Calculated properties

| compound | space group | case | functional | result |
|---|---|---|---|---|
| AlBN₂ | No. 115 | (001) biaxial strain, ε = +3% | PBEsol | lattice parameter along the a axis 2.880 angstrom; lattice parameter c 4.041 angstrom; crystallographic density Dx 3.261 g/cc; average nearest-neighbor distance ⟨dNN⟩ 1.718 angstrom; minimum first-shell distance around B 1.672 angstrom; maximum first-shell bond length around boron 1.672 angstrom |
| W₅Ti₃ | No. 155 | - | EAM (force field) | lowest zone-center optical phonon frequency (negative if imaginary) 94.53 1/cm |